DFT results

1. Pd4Lu5Si6 (C2/m, No. 12): DFT-r2SCAN ρ_calc 9.06 g/cm3, energy relative to the most stable decomposition products 58 meV per atom, atomisation energy per atom 5.33 eV/atom, DOS at the Fermi level 0.37 per eV per atom
2. V3Sr5O12F (P63/m, No. 176): r2SCAN+rVV10 ρ_calc 4.19 g/cm3, energy relative to the most stable decomposition products -13 meV per atom, atomisation energy per atom 6.11 eV/atom
3. In18Sc36CN18 (P3m1, No. 156), no spin: DFT-r2SCAN ρ_calc 5.28 g/cm3, atomisation energy per atom 5.08 eV/atom, DOS at the Fermi level 0.739 per eV per atom
4. CuIn (Pnma): DFT-r2SCAN ρ_calc 8.54 g/cm3, energy relative to the most stable decomposition products 69 meV per atom, atomisation energy per atom 3.14 eV/atom, DOS at the Fermi level 0.33 per eV per atom
5. AuRbTe (Pmma, No. 51): DFT-r2SCAN ρ_calc 6.12 g/cm3, energy relative to the most stable decomposition products -69 meV per atom, atomisation energy per atom 2.93 eV/atom
6. BiSbTe3 (R3m, No. 160): vdW-DF-cx ρ_calc 7.21 g/cm3, energy relative to the most stable decomposition products -1 meV per atom
7. TaNiP2 (Pnma): DFT-r2SCAN ρ_calc 9.18 g/cm3, energy relative to the most stable decomposition products 8 meV per atom, atomisation energy per atom 5.57 eV/atom, DOS at the Fermi level 0.26 per eV per atom
8. AlInAu2 (P21/m, No. 11): DFT-r2SCAN ρ_calc 11.71 g/cm3, energy relative to the most stable decomposition products 33 meV per atom, atomisation energy per atom 3.52 eV/atom, DOS at the Fermi level 0.25 per eV per atom
9. CoCeSb2 (P4/nmm, No. 129): DFT-r2SCAN ρ_calc 7.85 g/cm3, energy relative to the most stable decomposition products 65 meV per atom, atomisation energy per atom 4.14 eV/atom, DOS at the Fermi level 1.11 per eV per atom
10. Ti4N3 (P63mc, No. 186): r2SCAN+rVV10 ρ_calc 5.21 g/cm3, energy relative to the most stable decomposition products 40 meV per atom, atomisation energy per atom 6.66 eV/atom, DOS at the Fermi level 0.41 per eV per atom
11. SrErF5 (C2/c): r2SCAN+rVV10 ρ_calc 6.35 g/cm3, energy relative to the most stable decomposition products 16 meV per atom
12. Sc3Zr4N8 (P-1): DFT-r2SCAN ρ_calc 5.44 g/cm3, energy relative to the most stable decomposition products 42 meV per atom, atomisation energy per atom 6.83 eV/atom, DOS at the Fermi level 0.15 per eV per atom
13. Al3ReY2 (R-3m, No. 166): DFT-r2SCAN ρ_calc 6.36 g/cm3, energy relative to the most stable decomposition products 50 meV per atom, atomisation energy per atom 4.88 eV/atom, DOS at the Fermi level 0.59 per eV per atom
14. V3S4 (P63/m, No. 176), no spin: r2SCAN+rVV10 ρ_calc 4.09 g/cm3, atomisation energy per atom 5.05 eV/atom, DOS at the Fermi level 0.542 per eV per atom
15. Mg3V2O8 (C2/m): DFT-r2SCAN ρ_calc 3.21 g/cm3, energy relative to the most stable decomposition products 118 meV per atom, atomisation energy per atom 5.58 eV/atom; vs expt.: Mg3V2O8 (orthorhombic, Cmce): density 3.473 g/cm³ (calculated crystallographic density)
16. CdAs2 (I4122): r2SCAN+rVV10 ρ_calc 5.83 g/cm3, energy relative to the most stable decomposition products -25 meV per atom, atomisation energy per atom 2.62 eV/atom; vs expt.: density 5.8 g/cm³ (tetragonal)